Relaxed structures from a DFT study of Sc on W's site at the 1/2⟨111⟩ edge dislocation in W (Im-3m)

They can include metastable forms and reference structures, such as a clean host or a free molecule. Learned potentials proposed many of the starting structures, and made any amorphous part.

The defect in the dipole's cell (ScW608), relaxed in PBEsol with the first 428 atoms held:
609
Lattice="39.8148 0 0 0.4843 31.2347 -2.5757 0 0 7.7272" pbc="T T T"
W 19.298 15.622 -1.289
W 0.711 15.689 -1.291
W 3.355 15.82 -1.294
W 16.659 15.759 -1.286
W 6.01 15.929 -1.294
W 14.012 15.882 -1.284
W 8.679 15.984 -1.291
W 11.351 15.967 -1.287
W 0.592 20.234 -1.29
W 3.272 20.339 -1.292
W 16.762 20.297 -1.286
W 5.967 20.417 -1.292
W 11.377 20.444 -1.288
W 14.076 20.389 -1.286
W 8.672 20.455 -1.29
W 0.388 24.712 -1.285
W 3.152 24.807 -1.289
W 16.925 24.777 -1.291
W 5.909 24.88 -1.291
W 8.663 24.918 -1.29
W 11.415 24.911 -1.289
W 14.168 24.861 -1.289
W 37.164 28.962 -1.287
W 40.011 29.091 -1.287
W 3.028 29.21 -1.289
W 17.08 29.177 -1.29
W 5.849 29.31 -1.29
W 14.257 29.289 -1.29
W 8.653 29.368 -1.291
W 11.45 29.361 -1.29
W 5.374 9.097 -0.057
W 7.901 9.272 -0.063
W 0.574 0.068 -0.001
W 17.627 0.074 -0.002
W 3.426 0.197 -0.001
W 14.772 0.211 -0.003
W 6.273 0.311 -0.003
W 11.928 0.324 0
W 9.102 0.365 -0.002
W 26.237 4.12 -0.001
W 29.012 4.095 0
W 31.789 4.123 0.001
W 23.455 4.192 0
W 34.573 4.195 0
W 20.657 4.295 0.002
W 37.372 4.295 -0.003
W 0.37 4.408 -0.006
W 17.84 4.415 0.005
W 3.21 4.536 -0.01
W 14.991 4.553 0.006
W 6.105 4.687 -0.01
W 12.079 4.715 -0.001
W 9.093 4.819 0
W 23.569 8.638 -0.002
W 26.292 8.576 -0.002
W 29.019 8.553 -0.001
W 31.748 8.574 0.001
W 34.474 8.634 0.002
W 20.855 8.729 0.001
W 37.193 8.722 -0.002
W 18.154 8.838 0.008
W 39.901 8.827 -0.008
W 2.76 8.949 -0.023
W 15.489 8.968 0.026
W 10.375 9.293 0.041
W 37.052 13.234 0.002
W 21.007 13.252 -0.003
W 18.364 13.384 -0.001
W 39.701 13.363 0
W 2.523 13.502 -0.004
W 15.731 13.528 0.002
W 5.157 13.643 -0.005
W 7.801 13.742 -0.004
W 13.098 13.666 0.002
W 10.452 13.753 0
W 39.592 17.923 -0.003
W 2.43 18.047 -0.005
W 5.097 18.148 -0.005
W 15.82 18.071 0.002
W 7.779 18.21 -0.003
W 10.468 18.217 0
W 13.151 18.166 0.002
W 39.41 22.452 0.003
W 2.308 22.552 -0.002
W 5.031 22.632 -0.004
W 15.933 22.578 -0.001
W 7.758 22.681 -0.003
W 10.486 22.687 -0.001
W 13.212 22.651 0
W 39.164 26.873 0.003
W 2.158 26.983 0
W 16.072 27.02 -0.002
W 4.952 27.076 -0.002
W 7.733 27.134 -0.003
W 10.508 27.145 -0.002
W 13.285 27.104 -0.001
W 21.919 31.124 0
W 36.119 31.087 -0.002
W 38.972 31.217 -0.001
W 12.895 9.13 0.063
W 7.845 6.914 1.249
W 25.276 1.925 1.288
W 28.078 1.872 1.288
W 30.875 1.887 1.288
W 22.458 2.027 1.288
W 33.685 1.962 1.288
W 36.509 2.071 1.286
W 19.623 2.152 1.289
W 39.346 2.193 1.285
W 2.385 2.325 1.284
W 16.77 2.29 1.288
W 13.895 2.44 1.286
W 5.261 2.468 1.286
W 8.141 2.579 1.282
W 11.014 2.568 1.288
W 28.098 6.325 1.287
W 30.85 6.332 1.288
W 22.591 6.436 1.289
W 25.346 6.362 1.287
W 33.605 6.383 1.288
W 19.829 6.534 1.292
W 36.365 6.465 1.286
W 17.058 6.646 1.3
W 39.13 6.564 1.281
W 2.091 6.674 1.271
W 4.908 6.789 1.259
W 14.248 6.765 1.31
W 11.331 6.902 1.325
W 25.418 10.831 1.284
W 28.12 10.79 1.286
W 30.826 10.796 1.288
W 33.528 10.847 1.29
W 22.728 10.913 1.284
W 36.219 10.936 1.29
W 20.054 11.022 1.287
W 38.894 11.047 1.287
W 17.401 11.149 1.293
W 1.731 11.175 1.279
W 4.355 11.326 1.27
W 14.775 11.3 1.302
W 6.958 11.479 1.267
W 9.565 11.543 1.288
W 12.173 11.461 1.306
W 38.766 15.598 1.287
W 1.592 15.734 1.284
W 17.539 15.714 1.289
W 14.896 15.844 1.292
W 4.239 15.86 1.281
W 12.24 15.945 1.29
W 6.899 15.955 1.283
W 9.57 15.986 1.287
W 1.483 20.271 1.284
W 4.169 20.369 1.283
W 6.868 20.435 1.285
W 12.278 20.431 1.289
W 14.973 20.361 1.29
W 9.574 20.457 1.287
W 1.309 24.746 1.289
W 4.072 24.835 1.286
W 15.086 24.836 1.286
W 6.828 24.898 1.285
W 9.58 24.921 1.286
W 12.332 24.899 1.287
W 38.115 29.006 1.289
W 1.141 29.131 1.288
W 18.025 29.135 1.285
W 3.97 29.246 1.286
W 6.786 29.336 1.285
W 12.383 29.343 1.285
W 15.196 29.255 1.286
W 9.586 29.374 1.285
W 3.644 8.994 2.544
W 6.228 9.16 2.504
W 8.746 9.3 2.54
W 18.579 0.028 2.575
W 1.525 0.112 2.575
W 4.377 0.238 2.574
W 15.724 0.166 2.573
W 7.218 0.338 2.571
W 12.874 0.291 2.574
W 10.042 0.362 2.574
W 27.163 4.106 2.575
W 29.937 4.099 2.576
W 32.716 4.143 2.576
W 24.384 4.164 2.575
W 35.505 4.226 2.575
W 21.591 4.258 2.577
W 38.308 4.331 2.572
W 1.313 4.449 2.568
W 18.781 4.373 2.579
W 15.946 4.505 2.583
W 4.167 4.583 2.566
W 7.089 4.737 2.574
W 13.058 4.661 2.581
W 10.076 4.81 2.566
W 24.476 8.614 2.573
W 27.2 8.563 2.574
W 29.928 8.555 2.576
W 32.656 8.59 2.577
W 21.758 8.696 2.575
W 35.381 8.661 2.577
W 19.052 8.8 2.581
W 38.098 8.755 2.572
W 0.982 8.865 2.564
W 16.375 8.921 2.593
W 13.754 9.07 2.625
W 11.222 9.255 2.642
W 35.28 13.158 2.579
W 19.244 13.339 2.574
W 37.936 13.276 2.577
W 0.766 13.408 2.574
W 16.608 13.479 2.577
W 3.401 13.55 2.571
W 13.976 13.623 2.578
W 6.037 13.683 2.571
W 11.336 13.732 2.577
W 8.685 13.758 2.573
W 0.66 17.966 2.572
W 16.705 18.033 2.577
W 3.317 18.084 2.57
W 14.043 18.138 2.578
W 5.99 18.174 2.571
W 8.675 18.219 2.573
W 11.364 18.205 2.576
W 0.498 22.487 2.577
W 16.838 22.548 2.574
W 3.215 22.581 2.572
W 14.12 22.63 2.576
W 5.939 22.653 2.572
W 8.667 22.688 2.573
W 11.395 22.68 2.575
W 40.102 26.911 2.577
W 3.09 27.016 2.574
W 17.005 26.986 2.572
W 5.88 27.1 2.573
W 8.658 27.144 2.573
W 11.433 27.137 2.574
W 14.212 27.08 2.574
W 37.07 31.13 2.574
W 20.015 31.216 2.575
W 3.022 6.712 3.841
W 5.87 6.835 3.829
W 5.223 11.382 3.842
W 7.826 11.514 3.846
W 26.212 1.9 3.864
W 29.01 1.869 3.864
W 31.81 1.906 3.864
W 23.399 1.989 3.863
W 34.625 1.996 3.863
W 20.57 2.109 3.864
W 37.454 2.111 3.861
W 0.48 2.236 3.86
W 17.724 2.243 3.864
W 3.342 2.372 3.86
W 14.856 2.39 3.862
W 6.223 2.512 3.862
W 11.973 2.532 3.86
W 9.099 2.584 3.859
W 26.263 6.345 3.862
W 29.015 6.322 3.863
W 31.768 6.345 3.864
W 23.51 6.408 3.863
W 34.524 6.407 3.863
W 20.75 6.499 3.866
W 37.286 6.497 3.86
W 0.238 6.599 3.854
W 17.984 6.607 3.872
W 15.193 6.724 3.884
W 8.96 6.919 3.85
W 12.319 6.864 3.899
W 26.318 10.813 3.861
W 29.022 10.786 3.862
W 31.728 10.808 3.864
W 23.624 10.882 3.859
W 34.427 10.874 3.866
W 20.943 10.983 3.861
W 37.113 10.971 3.865
W 18.283 11.105 3.866
W 39.78 11.088 3.86
W 2.609 11.222 3.852
W 15.648 11.246 3.874
W 13.041 11.413 3.883
W 10.437 11.53 3.874
W 39.646 15.643 3.862
W 18.419 15.668 3.863
W 2.473 15.778 3.858
W 15.778 15.802 3.867
W 5.124 15.897 3.857
W 13.127 15.916 3.867
W 7.788 15.974 3.86
W 10.46 15.981 3.864
W 39.518 20.195 3.863
W 2.377 20.306 3.859
W 15.868 20.331 3.865
W 5.068 20.395 3.859
W 7.77 20.447 3.861
W 13.178 20.412 3.865
W 10.476 20.453 3.863
W 39.28 24.678 3.868
W 2.231 24.778 3.863
W 16.005 24.808 3.861
W 4.99 24.859 3.861
W 7.746 24.911 3.861
W 10.498 24.919 3.862
W 13.25 24.882 3.862
W 39.063 29.049 3.864
W 18.971 29.092 3.86
W 2.086 29.171 3.863
W 16.137 29.217 3.861
W 4.91 29.28 3.861
W 13.319 29.319 3.861
W 7.72 29.356 3.861
W 10.518 29.371 3.861
W 16.676 0.12 5.149
W 5.325 0.277 5.149
W 13.822 0.253 5.149
W 8.161 0.356 5.148
W 36.438 4.259 5.149
W 39.246 4.369 5.146
W 2.259 4.491 5.142
W 5.133 4.634 5.141
W 11.078 4.768 5.137
W 25.384 8.593 5.149
W 39.001 8.79 5.146
W 1.873 8.905 5.135
W 4.513 9.043 5.108
W 7.064 9.223 5.073
W 20.125 13.295 5.148
W 1.645 13.455 5.149
W 4.278 13.598 5.146
W 6.918 13.717 5.147
W 38.711 17.879 5.149
W 1.544 18.008 5.147
W 4.206 18.118 5.146
W 6.884 18.195 5.147
W 4.122 22.608 5.147
W 6.848 22.669 5.148
W 17.939 26.949 5.147
W 6.806 27.119 5.148
W 9.583 27.148 5.149
W 15.141 27.052 5.149
W 39.438 0.025 5.15
W 2.475 0.155 5.151
W 10.984 0.347 5.151
W 25.311 4.14 5.151
W 28.088 4.098 5.151
W 30.863 4.108 5.152
W 22.524 4.224 5.152
W 33.644 4.167 5.151
W 19.72 4.334 5.154
W 16.896 4.459 5.158
W 14.028 4.606 5.156
W 8.095 4.783 5.159
W 28.11 8.556 5.15
W 30.838 8.562 5.152
W 33.565 8.611 5.153
W 22.663 8.666 5.15
W 36.287 8.69 5.151
W 19.952 8.763 5.154
W 17.263 8.878 5.163
W 14.616 9.017 5.187
W 12.057 9.2 5.225
W 9.556 9.3 5.156
W 36.167 13.195 5.154
W 38.819 13.319 5.152
W 17.486 13.431 5.151
W 14.854 13.577 5.154
W 12.218 13.703 5.154
W 9.568 13.762 5.15
W 17.589 17.992 5.153
W 14.932 18.106 5.154
W 9.572 18.221 5.15
W 12.259 18.189 5.153
W 1.403 22.52 5.151
W 15.027 22.606 5.151
W 9.577 22.69 5.15
W 12.304 22.668 5.151
W 38.225 26.834 5.155
W 1.223 26.947 5.152
W 4.022 27.047 5.15
W 12.358 27.123 5.15
W 35.168 31.045 5.15
W 20.968 31.17 5.151
W 38.021 31.173 5.15
W 27.145 1.883 6.44
W 29.943 1.875 6.44
W 32.746 1.932 6.439
W 24.338 1.955 6.439
W 35.567 2.032 6.438
W 21.515 2.067 6.44
W 18.675 2.197 6.44
W 38.399 2.151 6.436
W 1.431 2.28 6.436
W 15.814 2.339 6.439
W 4.301 2.42 6.437
W 12.933 2.49 6.436
W 7.182 2.55 6.436
W 10.057 2.582 6.439
W 27.181 6.332 6.438
W 29.933 6.325 6.439
W 24.428 6.383 6.439
W 32.686 6.362 6.44
W 35.444 6.435 6.438
W 21.671 6.467 6.441
W 38.208 6.53 6.435
W 1.163 6.636 6.426
W 18.907 6.569 6.446
W 3.961 6.749 6.413
W 6.849 6.882 6.393
W 27.219 10.799 6.437
W 29.924 10.788 6.439
W 32.629 10.825 6.441
W 21.835 10.947 6.436
W 24.52 10.855 6.435
W 35.324 10.903 6.442
W 38.005 11.008 6.439
W 0.849 11.131 6.433
W 19.167 11.063 6.44
W 16.523 11.196 6.447
W 3.483 11.273 6.424
W 6.089 11.435 6.417
W 8.694 11.537 6.429
W 37.886 15.553 6.44
W 16.128 6.685 6.456
W 13.293 6.811 6.466
W 10.273 6.922 6.451
W 13.906 11.357 6.457
W 11.304 11.501 6.455
W 27.302 19.742 -1.302
W 29.903 19.711 -1.289
W 32.519 19.787 -1.269
W 24.704 19.896 -1.305
W 35.121 19.962 -1.276
W 22.084 20.052 -1.298
W 37.752 20.109 -1.283
W 19.434 20.182 -1.29
W 25.295 24.438 -1.319
W 28.247 24.383 -1.253
W 34.619 24.487 -1.265
W 22.467 24.557 -1.308
W 37.43 24.606 -1.276
W 19.688 24.673 -1.296
W 28.53 28.666 -1.289
W 31.407 28.687 -1.285
W 25.649 28.768 -1.285
W 34.287 28.814 -1.287
W 22.772 28.909 -1.29
W 19.917 29.048 -1.291
W 31.693 24.349 -1.242
W 26.577 22.058 -0.076
W 29.023 13.022 -0.002
W 31.712 13.045 0.001
W 23.664 13.138 -0.005
W 26.338 13.057 -0.004
W 34.39 13.121 0.003
W 26.387 17.55 -0.01
W 29.036 17.479 -0.001
W 31.681 17.517 0.003
W 34.323 17.634 0.002
W 23.749 17.673 -0.008
W 21.115 17.816 -0.003
W 36.954 17.783 0
W 18.474 17.949 0.001
W 29.086 21.974 -0.012
W 23.997 22.232 -0.03
W 34.099 22.187 0.043
W 36.728 22.335 0.017
W 21.343 22.366 -0.017
W 18.646 22.479 -0.004
W 27.476 26.508 0.007
W 30.474 26.456 -0.001
W 24.551 26.648 -0.011
W 33.444 26.593 0.007
W 36.33 26.747 0.007
W 21.693 26.786 -0.01
W 18.874 26.909 -0.005
W 27.608 30.903 -0.001
W 30.434 30.886 0
W 24.766 30.998 0.001
W 33.268 30.961 0.001
W 31.561 21.996 0.076
W 25.47 15.329 1.281
W 28.135 15.266 1.284
W 30.809 15.263 1.289
W 33.474 15.34 1.292
W 22.82 15.445 1.282
W 36.125 15.461 1.291
W 20.179 15.577 1.286
W 28.173 19.718 1.272
W 30.788 19.715 1.292
W 25.563 19.836 1.27
W 33.388 19.843 1.305
W 22.958 20.003 1.276
W 35.995 20.014 1.298
W 20.318 20.14 1.283
W 38.634 20.153 1.29
W 17.656 20.26 1.288
W 26.244 24.403 1.252
W 29.434 24.357 1.31
W 32.697 24.393 1.322
W 23.397 24.521 1.264
W 35.565 24.528 1.308
W 20.61 24.635 1.277
W 38.355 24.643 1.295
W 17.846 24.743 1.283
W 26.608 28.732 1.294
W 29.487 28.667 1.289
W 32.364 28.723 1.289
W 23.728 28.862 1.286
W 35.246 28.863 1.288
W 20.866 29.002 1.285
W 27.391 22.01 2.466
W 24.86 22.182 2.528
W 27.232 13.039 2.572
W 29.919 13.024 2.575
W 24.554 13.107 2.571
W 32.607 13.065 2.578
W 21.892 13.213 2.571
W 27.262 17.511 2.566
W 29.913 17.485 2.578
W 24.627 17.626 2.567
W 32.563 17.551 2.579
W 35.201 17.683 2.578
W 21.993 17.767 2.571
W 37.833 17.831 2.575
W 19.356 17.906 2.576
W 29.887 21.947 2.584
W 32.397 22.059 2.64
W 34.963 22.241 2.612
W 22.23 22.323 2.559
W 19.549 22.443 2.567
W 37.62 22.376 2.585
W 28.49 26.469 2.592
W 31.478 26.494 2.571
W 25.518 26.6 2.566
W 34.414 26.649 2.582
W 22.64 26.743 2.565
W 37.278 26.791 2.582
W 19.812 26.869 2.57
W 28.552 30.887 2.577
W 31.378 30.903 2.578
W 25.716 30.959 2.576
W 34.217 31 2.576
W 22.866 31.081 2.576
W 29.048 19.689 3.845
W 26.444 19.8 3.847
W 23.83 19.944 3.846
W 27.231 24.369 3.806
W 24.335 24.488 3.834
W 26.357 15.301 3.857
W 29.026 15.257 3.861
W 31.697 15.285 3.865
W 23.701 15.403 3.858
W 34.359 15.377 3.867
W 21.059 15.533 3.86
W 37.006 15.506 3.866
W 31.651 19.75 3.876
W 34.251 19.904 3.881
W 21.203 20.099 3.858
W 36.871 20.063 3.87
W 18.544 20.221 3.863
W 30.68 24.322 3.882
W 33.669 24.442 3.893
W 21.537 24.595 3.851
W 36.501 24.568 3.879
W 18.765 24.709 3.857
W 27.568 28.693 3.866
W 30.447 28.665 3.869
W 24.685 28.815 3.864
W 33.327 28.765 3.865
W 36.205 28.912 3.865
W 21.818 28.956 3.861
W 28.127 13.027 5.149
W 25.445 13.08 5.147
W 22.778 13.175 5.147
W 28.148 17.49 5.147
W 25.502 17.579 5.141
W 22.872 17.721 5.146
Sc 28.262 22.021 5.074
W 25.705 22.122 5.085
W 23.132 22.277 5.125
W 20.444 22.405 5.142
W 17.746 22.514 5.148
W 26.485 26.554 5.142
W 23.594 26.697 5.142
W 20.751 26.828 5.144
W 30.816 13.031 5.152
W 33.499 13.092 5.154
W 30.801 17.492 5.155
W 33.444 17.59 5.154
W 36.078 17.734 5.153
W 20.236 17.861 5.15
W 30.75 21.942 5.196
W 33.229 22.129 5.212
W 35.847 22.29 5.174
W 38.511 22.415 5.158
W 29.484 26.432 5.154
W 32.467 26.539 5.158
W 35.375 26.7 5.16
W 26.663 30.926 5.152
W 29.493 30.88 5.152
W 32.322 30.927 5.153
W 23.818 31.037 5.152
W 27.246 15.28 6.434
W 29.918 15.257 6.439
W 32.587 15.308 6.442
W 24.587 15.367 6.434
W 35.243 15.418 6.443
W 21.939 15.488 6.435
